## MnSeO3 (Pnma)
r²SCAN+rVV10 results
formation energy: -1.4 eV per atom
experiment: MnSeO3 (amorphous): formation enthalpy -165.9 kcal/mol (298 K, solution calorimetry)

## CuS (F-43m)
DFT (r2SCAN) results
formation energy: -0.3 eV per atom
experiment: CuS (hexagonal, P63/mmc): formation enthalpy -53 kJ/mol

## RbNi2P2 (Cmcm)
r²SCAN+rVV10 results
formation energy: -0.6 eV per atom

## Cs3TaSe6 (P1)
DFT (r2SCAN) results
formation energy: -1.1 eV per atom

## LuOBr (P4/nmm)
hybrid DFT (HSE06) results
formation energy: -3.0 eV per atom

## W2CuAl2 (I4/mmm)
DFT (r2SCAN) results
formation energy: -0.1 eV per atom

## spinel BeP2N4
DFT-PBE results
formation energy: -0.4 eV per atom

## TaPO2N2 (I41md)
r²SCAN+rVV10 results
formation energy: -1.8 eV per atom

## InTiBr3 (C2/m)
r²SCAN+U+rVV10 results
formation energy: -1.1 eV per atom

## ZnSeO3 (Pnma)
DFT (r2SCAN) results
formation energy: -1.1 eV per atom
experiment: ZnSeO3 (α): formation enthalpy -636.8 kJ/mol, or -1.32 eV/atom (298 K, approximate, derived from dissolution enthalpy, acid solution calorimetry)

## SrRe2Ge2 (I4/mmm)
DFT (r2SCAN) results
formation energy: -0.1 eV per atom

## LaScOSe2 (Pnma)
r²SCAN+rVV10 results
formation energy: -2.8 eV per atom